Within r2SCAN+rVV10, CF₃I (space group Cmce, no. 64) (1 GPa) is found to have a volume of 18.0 Å³/atom.

Ta₄ZnTlC₂ (space group P6̄m2, no. 187) was studied in r2SCAN, where its volume equals 15.1 Å³/atom.

Within EAM (force field), Fe₅Co₂Ni₅ (space group C2/m, no. 12) is found to have a volume of 11.3 Å³/atom.

InYAl₂N₄ (space group P3m1, no. 156) ((0001) in-plane biaxial strain of +3%) was studied in PBEsol, where its volume equals 13.8 Å³/atom.

CO (space group Fm-3m) was studied in LDA, where its volume equals 7.3 Å³/atom.

RuIr₃ (space group Pm3̄m, no. 221) was studied in PBEsol, where its volume equals 13.9 Å³/atom.

Fe₂PdNi₅ (space group Pbam, no. 55) ((001) in-plane biaxial strain of -0.5%) was studied in MACE-MPA-0 (machine-learned potential), where its volume equals 11.8 Å³/atom.

Within r2SCAN, VHf₂TaSi₄ (space group Pmmm, no. 47) (3 GPa) is found to have a volume of 15.4 Å³/atom.